Calculations on orthorhombic Na₆Cl₅I [Cmmm] (+1.5% isotropic strain within the (001) plane) with DFT (PBEsol) yield a lattice parameter a of 5.879 Å, a lattice parameter b of 17.42 Å, a unit-cell parameter c of 5.749 Å, a ρ_calc of 2.493 g/cc, a ⟨dNN⟩ of 2.823 Å and a minimum distance from I to its nearest neighbors of 2.875 Å.

With DFT (PBEsol), we obtain for K2In3Ga3 [R3m] (remark: doubtful) a density of states within about 0.2 eV of the Fermi energy of 0.265 states/eV per atom.

With r2SCAN meta-GGA, we obtain for TaNbP2 [Imm2] (+0.5% biaxial strain in the (001) plane) a largest Nb–ligand distance in the first coordination shell of 2.548 Å and a lattice strain Δd/d0 of the (001) planes of -0.393 %.

With SCAN, we obtain for rhombohedral RbLuSe₂ [R3̄m] (-3% [0001] uniaxial strain) a calculated E_gap of 2.5 eV.

With r2SCAN meta-GGA, we obtain for trigonal InScAl₂N₄ [P3m1] an electron band mass of 0.29 m0.

With DFT (PBE), we obtain for tetragonal WSO₆ [P4/mmm] a density of states within about 0.2 eV of the Fermi energy of 0.524 states/eV per atom.

Calculations on VHfCN [I-4m2] with r2SCAN meta-GGA yield a formation energy per atom of -1.2 eV/atom.

With DFT (PBE), we obtain for tetragonal ordered Ga₀.₇₅Al₀.₂₅P [P4̄m2] an elastic constant C33 of 125.4 GPa, an elastic constant C44 of 63.34 GPa, a Hill-averaged Poisson ratio of 0.236, an empirically estimated Vickers hardness of 7.591 GPa, a longitudinal acoustic velocity (polycrystalline average) of 6.370 km/s and a vt (polycrystal) of 3.745 km/s.

With r2SCAN meta-GGA, we obtain for silver a B0 of 103 GPa. When it is measured, the bulk modulus is 100 GPa (fcc).

Calculations on cubic Mn₃SnN [Pm3̄m] with PET-OMat-S (machine-learned potential) yield an average volume per atom of 12 Å3/atom.

With MACE-MPA-0 (machine-learned potential), we obtain for thortveitite-type Cd2As2O7 [C2/m] (-1.2% uniaxial strain along [001]) an E_strained − E_unstrained of 0.470 meV per atom and a uniaxial stress (+ tensile, − compressive) of -0.858 GPa.

With DFT (PBEsol), we obtain for rhombohedral Sn₂CGe [R3m] a formation energy per atom of 0.7 eV/atom.